Simulation summary

cubic perovskite BaMoO3 (space group Pm-3m)
functional: PBEsol+DMFT
largest lasting moment of a d shell in the paramagnet: 0.618 μB
largest instantaneous moment of a d shell: 1.808 μB

hexagonal TaVB$_{4}$ (space group P6/mmm)
functional: PBEsol+DMFT
largest lasting moment of a d shell in the paramagnet: 0.220 μB
largest instantaneous moment of a d shell: 1.793 μB
mass enhancement of the quasiparticles: 1.173

hexagonal Pt$_{2}$Si (space group P$\bar{6}$2m), Cr$_{Si}$ (site 1 of 2), 16.7% Cr
functional: PBEsol+DMFT
largest lasting moment of a d shell in the paramagnet: 2.667 μB
largest instantaneous moment of a d shell: 3.125 μB

AgFeS2O8 (space group C2/m)
functional: PBEsol+DMFT
remark: not the ground state
largest lasting moment of a d shell in the paramagnet: 4.746 μB
largest instantaneous moment of a d shell: 4.770 μB

orthorhombic SrV$_{2}$O$_{5}$ (space group Pmmn)
functional: PBEsol+DMFT
largest lasting moment of a d shell in the paramagnet: 0.996 μB
largest instantaneous moment of a d shell: 1.582 μB

monoclinic CuZrF$_{6}$ (space group C2/m)
functional: PBEsol+DMFT
largest lasting moment of a d shell in the paramagnet: 0.967 μB
largest instantaneous moment of a d shell: 0.987 μB

trigonal VTe$_{2}$ (space group P$\bar{3}$m1), Zr$_{V}$, 1 in 9
functional: PBEsol+DMFT
largest lasting moment of a d shell in the paramagnet: 1.403 μB
largest instantaneous moment of a d shell: 2.266 μB

cubic Mn$_{2}$AuS$_{4}$ (space group Fd$\bar{3}$m)
functional: PBEsol+DMFT
largest lasting moment of a d shell in the paramagnet: 2.645 μB
largest instantaneous moment of a d shell: 2.987 μB

Co2PdCuO (space group P4/mmm)
functional: PBEsol+DMFT
largest lasting moment of a d shell in the paramagnet: 1.356 μB
largest instantaneous moment of a d shell: 1.689 μB

triclinic Mo$_{2}$CoAl$_{9}$ (space group P1)
functional: PBEsol+DMFT
largest lasting moment of a d shell in the paramagnet: 0.354 μB
largest instantaneous moment of a d shell: 1.765 μB

tetragonal ZrCo$_{2}$Ni$_{4}$ (space group I4/mmm)
functional: PBEsol+DMFT
largest lasting moment of a d shell in the paramagnet: 0.671 μB
largest instantaneous moment of a d shell: 1.572 μB
mass enhancement of the quasiparticles: 1.892

orthorhombic Rb$_{2}$MnSe$_{2}$ (space group Ibam), Co$_{Mn}$, 1 in 6
functional: PBEsol+DMFT
remark: not the ground state
largest lasting moment of a d shell in the paramagnet: 4.784 μB
largest instantaneous moment of a d shell: 4.806 μB

orthorhombic Sr$_{2}$MgIr$_{3}$Sb$_{4}$ (space group C222), Fe$_{Ir}$ (4-fold site), 1 in 9
functional: PBEsol+DMFT
largest lasting moment of a d shell in the paramagnet: 2.762 μB
largest instantaneous moment of a d shell: 2.837 μB

rhombohedral CsCrTe$_{2}$ (space group R3m), neutral Va$_{Cr}$, 28-atom cell
functional: PBEsol+DMFT
largest lasting moment of a d shell in the paramagnet: 3.423 μB
largest instantaneous moment of a d shell: 3.629 μB

monoclinic CsH$_{4}$MnO$_{2}$F$_{4}$ (space group C2/c), neutral Va$_{H}$ (site 2 of 2), 24-atom cell
functional: PBEsol+DMFT
largest lasting moment of a d shell in the paramagnet: 3.903 μB
largest instantaneous moment of a d shell: 3.958 μB

rhombohedral Cr$_{4}$SbSe$_{8}$ (space group R$\bar{3}$m)
functional: PBEsol+DMFT
largest lasting moment of a d shell in the paramagnet: 3.396 μB
largest instantaneous moment of a d shell: 3.605 μB